Simulation summary

Compound & Symmetry & Theory & Computed electronic band gap [eV] \\
\hline
PbSnSb$_2$O$_4$Cl$_2$ & Amm2 & PBE0@PBE & 3.39 \\
Ag$_2$BaSb$_2$ & I4/mmm & HSE12s & 0.00 \\